DFT results

PBEsol gives WMo$_{2}$(10$\bar{1}$0) surface (P$\bar{3}$m1, No. 164) (film thickness 11.5 Å) a density of states within about 0.2 eV of the Fermi level of 0.692 states/eV per atom.
PBEsol gives the (11-20) surface of MoP (P-6m2) (8.0 Å film) a density of states within about 0.2 eV of the Fermi level of 0.921 states/eV per atom.
PBE+D3(BJ) gives an isolated sheet of VSnS$_{4}$ (C2/m, No. 12) (1L) a density of states within about 0.2 eV of the Fermi level of 0.440 states/eV per atom, a spin polarisation near the Fermi level of 69.49 % and a largest spin moment on one atom of 0.739 μB.
LDA (VWN) predicts that Hf$_{2}$TiSe$_{6}$ (R$\bar{3}$, No. 148) (remark: doubtful) has a density of states within about 0.2 eV of the Fermi level of 0.171 states/eV per atom.
LDA (VWN) predicts that B2 PdAl (Pm$\bar{3}$m, No. 221) has a density of states within about 0.2 eV of the Fermi level of 0.321 states/eV per atom and a mean Fermi velocity of 10.46 10⁵ m/s.
PBEsol predicts that the (010) surface of CoNiB2 (Amm2) (7.2 Å film) has a density of states within about 0.2 eV of the Fermi level of 0.593 states/eV per atom.
r2SCAN predicts that TaVNbWO$_{8}$(100) surface (Imm2, No. 44) (film thickness 10.0 Å) has a density of states within about 0.2 eV of the Fermi level of 0.441 states/eV per atom.
r2SCAN predicts that In$_{2}$CN (R$\bar{3}$m, No. 166) has a density of states within about 0.2 eV of the Fermi level of 0.423 states/eV per atom and a mean Fermi velocity of 5.012 10⁵ m/s.